Computed values

With r2SCAN+U, at 0 K, by one route, we obtain for Mg2Zn3Ti5O15 (R-3) a spontaneous polarization P_s of 0 μC/cm².
Calculations on InGaO3 (R3c) with r2SCAN, at 0 K, by one route yield a spontaneous polarization P_s of 87.7 μC/cm².
With r2SCAN, at 0 K, by one route, we obtain for tetragonal perovskite TiSnO3 (P4mm, tetragonal) a spontaneous polarization P_s of 148.5 μC/cm².
Calculations on LiMnF3 (P3c1, trigonal) with r2SCAN+U, at 0 K, by one route yield a spontaneous polarization P_s of 56.6 μC/cm².
With r2SCAN, at 0 K, by one route, we obtain for CuNbO3 (R3c, rhombohedral) a spontaneous polarization P_s of 41.1 μC/cm².
Calculations on LiScTi2O6 (R3, rhombohedral) with r2SCAN, at 0 K, by one route yield a spontaneous polarization P_s of 96.7 μC/cm².
Calculations on LiNbO3-type ZnTiO3 (R3c) with r2SCAN, at 0 K, by one route yield a spontaneous polarization P_s of 95.8 μC/cm².
Calculations on Li5Al10Nb3V2N20 (P21) with r2SCAN, at 0 K, by one route yield a spontaneous polarization P_s of 123.4 μC/cm².